Simulation summary

The reaction O-H* + AlMe3 → O-AlMe2* + CH4 (AlMe3 = trimethylaluminium) on methylated amorphous SiO2 with 2.8 Si-CH3/nm² and 1.4 OH/nm² (model of SiOCH) (cell footprint 1.45 nm², gas pressure set to 10 Pa) was studied in transition-state theory on optB88-vdW//r2SCAN+rVV10 (remark: r2SCAN+rVV10 missed its lab check on sticking probabilities; one patch of a glass that a learned potential made; the slab may have a lower form), where its Arrhenius activation energy of the reaction from the adsorbed state (250 °C) equals 0.27 eV, its log10 of the rate constant of the reaction from the adsorbed state in s⁻¹ (250 °C) equals 10.1, its log10 of the reverse rate constant in s⁻¹ (250 °C) equals -4.8 and its log10 of the reaction probability per collision (250 °C) equals 0.0.